Computed values

crystal, space group, case, functional, remark, result
rhombohedral Ti4Pt4GeSi3, "R3m, #160", "neutral Si monovacancy (V_Si) (site 3 of 3), 36-atom simulation cell", DFT-HSE06, -, theoretical largest eigenvalue gap in the neighborhood of the Fermi level 0.303 eV; theoretical HOMO-LUMO energy gap ΔE_HL 0.000 eV; total spin moment per cell 2 Bohr magnetons; maximum atom-resolved spin moment 0.271 Bohr magnetons
monoclinic LuScGe2, "Pm, #6", -, DFT-r2SCAN, -, bulk modulus 94 GPa
orthorhombic BaP2O4H4, "Ccce, #68", "neutral H self-interstitial (H_i), 44-atom simulation cell", DD-RSH-CAM, doubtful, theoretical largest eigenvalue gap in the neighborhood of the Fermi level 4.085 eV
(110) B2 ScZn surface, "Pm-3m, #221", thickness t = 9.3 Å, DFT-HSE06, -, density of states within about 0.2 eV of the Fermi energy 0.987 states/eV per atom
triclinic Zn4HfSn3O12, "P-1, #2", -, DFT-r2SCAN, -, cell volume per atom 11 Å3/atom
monoclinic TaMo3Ge4Si4, "Pm, #6", "neutral Si monovacancy (V_Si) (next to 3 Ge, 3 Mo, 2 Si and 2 Ta), 24-atom simulation cell", HISS, -, density of states within about 0.4 eV of the Fermi energy 0.286 states/eV per atom
rhombohedral Ba2LaTaO6, "R-3, #148", -, DFT-HSE06, -, theoretical largest eigenvalue gap in the neighborhood of the Fermi level 5.146 eV; theoretical HOMO-LUMO energy gap ΔE_HL 5.146 eV
cubic Rb3CrF6, "Fm-3m, #225", -, PBEsol+SOC, -, net magnetization 0.3 μ_B/atom
tetragonal Mg5InY8Ga2, "I4mm, #107", two solute atoms far from each other, PET-OMAD-S (machine-learned potential), -, defect–defect interaction energy (negative if attractive) -0.002 eV
TaMoSe3Te, -, "Cr at the Mo position (Cr_Mo) (next to 3 Se and 3 Te) in a sheet, 1 out of 6", r2SCAN+rVV10, -, theoretical largest eigenvalue gap in the neighborhood of the Fermi level 0.239 eV; theoretical HOMO-LUMO energy gap ΔE_HL 0.239 eV
CdHg3Te4, I-42m, "neutral Hg vacancy (site 1 of 2), 32-atom cell", DFT-HSE06, -, theoretical largest eigenvalue gap in the neighborhood of the Fermi level 0.469 eV; theoretical HOMO-LUMO energy gap ΔE_HL 0.000 eV
Fe6PtPdNi4, P4mm, -, DFT-PBEsol, -, density of states within about 0.4 eV of the Fermi energy 0.804 states/eV per atom; spin polarization P close to the Fermi level -43.16 %; polycrystalline shear modulus in the Voigt-Reuss-Hill approximation 105.6 GPa; Young's modulus (Voigt–Reuss–Hill average) 272.5 GPa; C11 417.4 GPa; C12 74.07 GPa